First-principles data

(101)-oriented InMgBr3 surface (space group #62)
functional: r2SCAN+rVV10
E_surf: 0.2 J/m²

(104)-oriented Ni2HfSi2 surface (space group #139), spin polarization neglected
functional: r2SCAN
E_surf: 2.0 J/m²

(110)-oriented TaAlO4 surface (space group #109)
functional: r2SCAN
E_surf: 1.3 J/m²

(10-14)-oriented rhombohedral AlLaO3 surface
functional: r2SCAN+rVV10
E_surf: 1.8 J/m²

(20-1)-oriented W5Nb5Ta2 surface (space group #12)
functional: r2SCAN
E_surf: 2.9 J/m²

(001)-oriented SnCaO3 surface (space group #12)
functional: r2SCAN
E_surf: 0.7 J/m²

(112)-oriented AlTa4Ge surface (space group #97)
functional: r2SCAN
E_surf: 2.3 J/m²

(100)-oriented Zn7Y16PbS32 surface (space group #215)
functional: r2SCAN
remark: may be polar
E_surf: 0.8 J/m²

(01-12)-oriented FeCuO3 surface (space group #148)
functional: r2SCAN+U+rVV10
E_surf: 1.3 J/m²

(110)-oriented OsMo5Nb6 surface (space group #71)
functional: r2SCAN
E_surf: 3.1 J/m²

(110)-oriented Al4W11 surface (space group #2)
functional: r2SCAN
E_surf: 3.1 J/m²

Gd2W2O9 (space group P21/c), (011) surface
functional: r2SCAN+U
E_surf: 1.0 J/m²

(0001)-oriented Bi2Ba3Te2S4 surface (space group #166)
functional: r2SCAN+rVV10
E_surf: 0.1 J/m²

Hf2NiAl3 (space group R-3m), (02-21) surface
functional: r2SCAN
E_surf: 2.0 J/m²

(111)-oriented U2Ge3Si3 surface (space group #47)
functional: r2SCAN
E_surf: 1.2 J/m²

Lu15YO16Se8 (space group Cm), (120) surface
functional: r2SCAN
E_surf: 0.8 J/m²

(11-3)-oriented Ga3SbTe3 surface (space group #8)
functional: r2SCAN+rVV10
E_surf: 0.5 J/m²

(061)-oriented InYBa2Te5 surface (space group #36)
functional: r2SCAN
remark: may be polar
E_surf: 0.4 J/m²

(211)-oriented Pd3YS4 surface (space group #223)
functional: r2SCAN+rVV10
E_surf: 1.0 J/m²

(10-14)-oriented corundum-type In2O3 surface
functional: r2SCAN
E_surf: 1.5 J/m²

Ca2PtCu (space group P21/m), (20-1) surface
functional: r2SCAN
E_surf: 0.7 J/m²

(100)-oriented Rh6VTi5 surface (space group #71)
functional: LDA
E_surf: 2.7 J/m²

(011)-oriented SbO5As surface (space group #19)
functional: r2SCAN
E_surf: 1.4 J/m²

(120)-oriented Mg4Te3Se surface (space group #31)
functional: r2SCAN+rVV10
E_surf: 0.5 J/m²

(103)-oriented Cu32SrBa15O32 surface (space group #119)
functional: r2SCAN
E_surf: 0.8 J/m²

(10-10)-oriented SnZrCu2 surface (space group #194)
functional: r2SCAN
E_surf: 1.5 J/m²

(11-1)-oriented Nb5TiC4 surface (space group #12)
functional: r2SCAN
E_surf: 2.6 J/m²

(0001)-oriented 1T-ZrS2 surface (space group #164)
functional: r2SCAN+rVV10
E_surf: 0.2 J/m²

SrMn7O12 (space group Im-3), (211) surface
functional: r2SCAN
E_surf: 1.3 J/m²

(100)-oriented Ce3Te4 surface (space group #220)
functional: r2SCAN
E_surf: 0.5 J/m²

(110)-oriented Sn4Ni3La3 surface (space group #220), spin polarization neglected
functional: r2SCAN
E_surf: 0.9 J/m²

(001)-oriented chalcopyrite MgGeP2 surface
functional: r2SCAN+rVV10
E_surf: 1.1 J/m²